First-principles data

Cd6SSeTe4 (space group P3m1), Sb substituting for Te (site 3 of 4), 1 in 12
functional: DFT-LDA
remark: doubtful: the moment doesn't fit the electron count, so bands are partly filled on this k-mesh
net spin moment of the cell: 0.555 μB
largest spin moment on one atom: 0.079 μB